DFT results

| Crystal | Space group | System | Method | Result |
|---|---|---|---|---|
| TiFeCoAl | F-43m | temperature: 300, carriers: electrons, doping: 19 | r2SCAN | best-to-worst-axis S²σ ratio at 300 K from AMSET, at the electron concentration that maximizes the best-axis S²σ 1.0; maximum figure of merit zT under electron doping at 300 K using an assumed lattice thermal conductivity 2.23; deformation potential constant E1 for electrons 1.5 eV; high-frequency dielectric constant used as input to AMSET 35.6; static dielectric constant εs (AMSET input) 53.0; effective polar phonon frequency in energy units 45 meV |
| delafossite silver aluminium oxide | #166 | temperature: 300, carriers: electrons, doping: 19 | r2SCAN | best-to-worst-axis S²σ ratio at 300 K from AMSET, at the electron concentration that maximizes the best-axis S²σ 3.6; maximum figure of merit zT under electron doping at 300 K using an assumed lattice thermal conductivity 0.13; deformation potential constant E1 for electrons 7.3 eV; high-frequency dielectric constant used as input to AMSET 5.3; static dielectric constant εs (AMSET input) 10.0; effective polar phonon frequency in energy units 58 meV |
| VZn₂N₃ | #36 | temperature: 300, carriers: electrons, doping: 19 | r2SCAN | best-to-worst-axis S²σ ratio at 300 K from AMSET, at the electron concentration that maximizes the best-axis S²σ 1.5; maximum figure of merit zT under electron doping at 300 K using an assumed lattice thermal conductivity 0.20; deformation potential constant E1 for electrons 0.8 eV; high-frequency dielectric constant used as input to AMSET 8.1; static dielectric constant εs (AMSET input) 16.3; effective polar phonon frequency in energy units 67 meV |
| alpha-diboron trioxide | - | - | AMSET (r2SCAN's bands fitted to HSE06's, with spin-orbit coupling) | best-to-worst-axis S²σ ratio at 300 K from AMSET, at the electron concentration that maximizes the best-axis S²σ 2.5; AMSET n-type conductivity at 300 K for n = 10¹⁹ cm⁻³ 11 S/cm; electron drift mobility μ computed using AMSET at a carrier density of 10¹⁹ cm⁻³ and 300 K 7 cm2/V·s |